First-principles data

r2SCANh run on Ba2Li3N4Nb in No. 15, V_Nb^{×} center, 60-atom cell (remark: doubtful: a label or description may not fit the structure that was computed) finished: computed maximum bandgap in the neighbourhood of the Fermi energy = 1.459 eV, computed HOMO-LUMO energy gap ΔEHL = 0.914 eV, total spin moment ms of the cell = 5 μB, maximum site-projected spin moment = 1.008 μB
DFT-LDA run on OPbSnSr2 in No. 123 (remark: doubtful: it includes the strain energy of another functional's geometry) finished: formation energy referenced to the Pm-3m phases of Sr3SnO and Pb3SnO = -80.20 meV/atom
HSE12s run on BrNdS in No. 14 finished: computed E_gap = 3.54 eV
r2SCAN meta-GGA run on ScCoFeGe2 in I-4m2 finished: frequency of the lowest Γ-point optical mode (negative values denote imaginary frequencies) = 133.9 1/cm
HSE06 hybrid DFT run on AuCa4N2Sn in No. 38, (110) surface plane, 7.1 Å film finished: electron work function = 3.38 eV
N12 run on Hg4MgSSe3Te in No. 6 (remark: doubtful: it includes the strain energy of another functional's geometry) finished: formation energy referenced to the R3m phases of MgHg4SSe4 and MgHg4STe4 = 10.76 meV/atom
vdW-DF-cx run on TiMoS2Te2 in P-6m2, Sb substituting for Mo, 1 in 4 (remark: doubtful: it includes the strain energy of another functional's geometry) finished: substitutional energy = 3.21 eV
BLYP run on BiO6Ru2 in No. 162, (11-20) surface plane, 7.8 Å film finished: computed E_gap = 0.00 eV
r2SCAN meta-GGA run on C4Hf3W in No. 12, (010) surface plane, 4.8 Å film finished: average nearest-neighbor distance ⟨dNN⟩ = 2.151 Å, geometric slab thickness excluding atomic radii = 3.368 Å, separation of the closest pair of atoms = 2.027 Å
r2SCAN meta-GGA run on Zr5P2Se4 in C2/m, neutral Zr vacancy (site 2 of 3), 33-atom cell finished: DOS near EF (about ±0.4 eV) = 0.372 states/eV per atom
HSE03 run on Mg3La4Co2 in P2/m, (110) surface, 6.6 Å film finished: DOS near EF (about ±0.2 eV) = 0.793 states/eV per atom
DFT (PBEsol) run on CoCu2Ni3 in No. 156, (11-20) surface plane, 6.2 Å film finished: surface energy = 2.48 J/m2
DFT (PBEsol) run on herzenbergite (SnS), rhenium atom occupying a tin lattice site, 1 out of 16 (remark: doubtful: the moment doesn't fit the electron count, so bands are partly filled on this k-mesh) finished: total spin moment ms of the cell = 0.889 μB, maximum site-projected spin moment = 0.502 μB
optB86b-vdW run on 6R-CaSi2 in R-3m, neutral Si vacancy (site 1 of 2), 24-atom cell (remark: doubtful) finished: DOS near EF (about ±0.4 eV) = 0.243 states/eV per atom
r2SCAN meta-GGA run on SrCa3O4 in Pm-3m, Na substituting for Sr, 1 in 4 finished: unit-cell parameter a = 4.868 Å, mean dopant–neighbour distance over the 6 closest atoms = 2.430 Å, relative change in mean atomic volume = -2.039 %
r2SCAN+D3(BJ) run on AlSe4Ta in No. 10 finished: unit-cell parameter a = 6.322 Å, lattice constant b = 3.555 Å, c-axis length = 6.581 Å, crystal density = 6.238 g/cm³, average nearest-neighbor distance ⟨dNN⟩ = 2.539 Å, average distance from Se to its 3 nearest neighbors = 2.567 Å
HSE06 hybrid DFT run on ordered AlAs0.2Sb0.8 in No. 44, (100) surface plane, 6.4 Å film finished: average nearest-neighbor distance ⟨dNN⟩ = 2.576 Å, geometric slab thickness excluding atomic radii = 4.899 Å, separation of the closest pair of atoms = 2.429 Å
TASK run on CuMgNiSc in No. 216, (110) surface plane, 4.4 Å film finished: electron work function = 2.89 eV
r2SCAN+D3(BJ)-ATM run on GaLa3O in No. 12, V_La^{×} center (15-fold site), 30-atom cell, from the pure elements (remark: doubtful: it includes the strain energy of another functional's geometry) finished: formation energy = 2.51 eV
HSE06 hybrid DFT run on RuCo4Ni3 in Pmm2, (110) surface, 8.1 Å film (remark: doubtful: it includes the strain energy of another functional's geometry) finished: surface energy = 1.72 J/m2
r2SCAN meta-GGA run on AuMoV2 in No. 123, (110) surface plane, 11.0 Å film finished: DOS near EF (about ±0.2 eV) = 1.068 states/eV per atom
DFT (PBEsol) run on Ba2BiCa2SSb in No. 107, (100) surface plane, 10.4 Å film finished: EA = 1.98 eV
DFT (PBEsol) run on double perovskite GdO6RuSr2, Gd_Ru^{×} center, 40-atom cell (remark: not the ground state) finished: total spin moment ms of the cell = 42 μB, maximum site-projected spin moment = 6.782 μB
DFT (PBEsol) run on Ba2Nb2O7 in C2/m, (110) surface, 6.2 Å film finished: computed minimum direct band gap = 4.036 eV